Relaxed structures from a DFT study of the recoil ejection of AsH from the surface of GaAs(110), with one OH on each top Ga and one H on each top As

They can include metastable forms, forms that only their symmetry keeps from distorting, and reference structures, such as a clean host or a free molecule. Many lattices were held, and may come from another functional. Learned potentials proposed many of the starting structures, and made any amorphous part.

A slab (30 As, 30 Ga, 24 H and 12 O atoms), relaxed in r2SCAN with the first 42 atoms held:
96
Lattice="11.9803 0 0 0 11.2952 0 0 0 26" pbc="T T F"
H 0.693 4.458 2.005
H 4.683 4.457 2.003
H 8.671 4.458 2
H 0.688 10.106 2.002
H 4.677 10.106 2
H 8.676 10.107 2.001
O 3.862 4.509 2.504
O 7.853 4.507 2.505
O 11.853 4.505 2.507
O 3.858 10.156 2.505
O 7.857 10.155 2.505
O 11.848 10.156 2.504
H 2.028 2.266 2.864
H 6.022 2.264 2.863
H 10.014 2.266 2.864
H 2.027 7.912 2.863
H 6.022 7.912 2.863
H 10.016 7.911 2.863
Ga 0.007 5.607 3.942
Ga 4 5.609 3.94
Ga 7.993 5.608 3.941
Ga 0.006 11.257 3.94
Ga 3.999 11.257 3.94
Ga 7.994 11.256 3.94
As 2.003 1.36 4.065
As 5.997 1.359 4.065
As 9.991 1.36 4.066
As 2.004 7.007 4.065
As 5.997 7.007 4.065
As 9.991 7.006 4.065
Ga 1.995 2.848 6.015
Ga 5.989 2.847 6.014
Ga 9.982 2.848 6.015
As 0 4.254 5.992
As 3.993 4.253 5.988
As 7.986 4.253 5.988
Ga 1.995 8.495 6.015
Ga 5.989 8.495 6.014
Ga 9.983 8.493 6.014
As -0.001 9.901 5.988
As 3.993 9.901 5.988
As 7.987 9.9 5.988
As 1.997 1.411 7.994
As 5.99 1.411 7.994
As 9.984 1.41 7.994
Ga 0 5.642 8.012
Ga 3.993 5.641 8.01
Ga 7.986 5.641 8.01
As 1.997 7.058 7.994
As 5.99 7.059 7.994
As 9.983 7.058 7.994
Ga 0 11.289 8.01
Ga 3.993 11.289 8.01
Ga 7.987 11.289 8.01
Ga 1.997 2.838 9.972
Ga 5.99 2.838 9.972
Ga 9.984 2.838 9.972
As 0.001 4.252 10.024
As 3.994 4.252 10.023
As 7.988 4.251 10.022
Ga 1.998 8.486 9.972
Ga 5.991 8.487 9.972
Ga 9.984 8.486 9.972
As 0.001 9.899 10.022
As 3.994 9.9 10.023
As 7.988 9.9 10.023
As 2.002 1.363 11.939
As 5.996 1.364 11.939
As 9.989 1.363 11.938
As 2.002 7.011 11.939
As 5.996 7.011 11.938
As 9.989 7.01 11.939
Ga 0.004 5.618 12.081
Ga 3.997 5.62 12.08
Ga 7.99 5.618 12.079
Ga 0.003 11.265 12.079
Ga 3.997 11.268 12.081
Ga 7.99 11.267 12.08
H 2.026 2.276 13.137
H 6.024 2.278 13.136
H 10.017 2.275 13.136
H 2.028 7.924 13.136
H 6.024 7.923 13.136
H 10.015 7.921 13.137
O 3.868 4.524 13.529
O 7.857 4.521 13.526
O 11.857 4.522 13.529
O 3.87 10.172 13.53
O 7.857 10.17 13.528
O 11.852 10.165 13.525
H 0.709 4.449 14.017
H 4.701 4.445 14.012
H 8.688 4.442 14.014
H 0.7 10.095 14.018
H 4.706 10.087 14.008
H 8.69 10.083 14.009
